H_i defect in amorphous In-Ga-Zn oxide, cation ratio In:Ga:Zn = 1:2:1 (171-atom sample no. 2) was studied in HSE06 (relaxed in HSE06) + transition-state theory with r²SCAN prefactors (remark: a learned potential made the glass; the activation energy is too high, to judge by measurements), where its Ea from an Arrhenius fit of the defect diffusivity over 100–400 °C, charge state +1 equals 1.24 eV and its log D0 (base 10, D0 in cm²/s) from the Arrhenius relation D = D0 exp(-Ea/kT), q = +1, 100 to 400 °C equals -2.3.